Calculated properties

hexagonal Nb$_{3}$Na$_{3}$Se$_{2}$S$_{4}$ (space group P$\bar{6}$2m) by HSEsol -> computed lowest direct bandgap 1.53 eV, ρ$_{calc}$ 4.84 g/cm3, formation energy ΔE$_{cp}$ relative to the most competing phases 31 meV atom⁻¹
orthorhombic Ru$_{2}$Gd$_{3}$Ge$_{3}$ (space group Cmcm) by r2SCAN (remark: the magnetic order is undecided) -> net magnetization 2.7 μB/atom
orthorhombic Lu$_{2}$CaS$_{4}$ (space group Pnma) by r2SCAN -> ρ$_{calc}$ 5.45 g/cm3, formation energy ΔE$_{cp}$ relative to the most competing phases -12 meV atom⁻¹, cohesive energy 5.60 eV atom⁻¹; vs measured: density 5.41 g/cm³ (orthorhombic)
monoclinic GaAlP$_{2}$O$_{8}$ (space group C2) by r2SCAN -> average volume per atom 14 Å³ per atom
Li2CaSiO4 (space group I-42m) by the RPA on formation and cohesion (on PBEsol's orbitals) -> E$_{f}$ (RPA) -2.91 eV atom⁻¹, cohesive energy E$_{coh}$ from ACFDT-RPA 5.21 eV atom⁻¹
trigonal RuMo$_{5}$H$_{5}$ (space group P3m1) by r2SCAN -> K$_{0}$ 277 GPa
triclinic Cr$_{2}$Mn$_{3}$O$_{8}$ (space group P$\bar{1}$) by r2SCAN -> maximum local moment m$_{max}$ 3.54 Bohr magnetons, spontaneous magnetization 0.04 T, magnitude of the spin polarisation of the Fermi-level density of states 33 %, energy change from FM to the most stable non-FM ordering -36.6 meV per magnetic atom
RbNa2ScF6 (space group Pc) by r2SCAN -> net magnetization 0.0 μB/atom
cubic TiThBa$_{2}$O$_{6}$ (space group Fm$\bar{3}$m) by r2SCANh -> formation energy -3.5 eV atom⁻¹
tetragonal PdNiRb$_{2}$F$_{6}$ (space group P4/mmm), element: Pd by PBEsol+U+V -> average U value from linear response theory 6.15 eV, linear-response inter-site V averaged over the ligands 1.43 eV, d character of the VBM (PBEsol+U+V) 38 %
CaNiV2O5 (space group C2221) by r2SCAN+U -> average volume per atom 10 Å³ per atom
orthorhombic BeCO$_{3}$ (beryllium carbonate) (space group Ama2) by PBE -> formation energy ΔE$_{cp}$ relative to the most competing phases -19 meV atom⁻¹